* methylated a-SiO2 (SiOCH model) with 2.8 Si-CH3 and 1.4 OH per nm², reaction CH3O3S* + H* → MeSO3H at a full inhibitor layer of methanesulfonic acid (bound by MeSO3H + OH* → CH3SO3* + H2O; 0.7 per nm²), lateral cell area: 1.45 nm²: r2SCAN+rVV10 (remark: this method missed its lab check on layers' densities and losses; a lower path may exist; one patch of a glass that a learned potential made; the products lie above the transition state; the saddle may be that of another motion; the slab may have a lower form) energy barrier to reaction 1.08 eV
* Si(111), with one H on each top Si atom, etch step (*Si)GeH2F + H2O(g) → *SiH + GeH2F(OH)(g) (H2O breaking the last Ge-Si back bond), 1.15 nm² cell: r2SCAN+rVV10 (remark: this method missed its lab check on barriers) activation energy from the adsorbed state 1.72 eV, transition-state energy relative to the separated reactants 1.41 eV, reverse barrier from the adsorbed products 1.44 eV